orthorhombic O4ScW [Pmc21] / a test of r²SCAN+U's magnetic order (no splitting calculated) / mean altermagnetic splitting in HSE06: 0.000 eV
hexagonal MgMn4Te5 [P63/mmc] / a test of r²SCAN+rVV10's magnetic order (no splitting calculated) / mean altermagnetic splitting in HSE06: 0.000 eV
hexagonal cesium cobalt trichloride (CsCoCl3) [P63/mmc] / a test of r²SCAN+rVV10's magnetic order (no splitting calculated) / mean altermagnetic splitting in HSE06: 0.000 eV
cubic lead nickel tungstate (Pb2NiWO6) [Fm-3m] / a test of r²SCAN+U's magnetic order (no splitting calculated) / mean altermagnetic splitting in HSE06: 0.000 eV
tetragonal Ge2O10V3 [P42/mnm] / a study of an altermagnet's splitting in HSE06 (with r²SCAN+U's k-mesh correction) (remark: from a coarse k-mesh) / mean altermagnetic splitting in HSE06: 0.015 eV
orthorhombic Mn2SSe3Sn [Amm2] / a study of an altermagnet's splitting in HSE06 (with r²SCAN's k-mesh correction) / mean altermagnetic splitting in HSE06: 0.081 eV
rhombohedral FeO3V [R3c] / a study of an altermagnet's splitting in HSE06 (with PBE+U's k-mesh correction) / mean altermagnetic splitting in HSE06: 0.044 eV
monoclinic O7P2Tc [C2/c] / a test of r²SCAN's magnetic order (no splitting calculated) / mean altermagnetic splitting in HSE06: 0.000 eV